antimony diffusion in the Rh lattice; r2SCAN (remark: this method missed its lab check); migration barrier of the pair of substitutional Sb and a vacancy on Rh sites 1.96 eV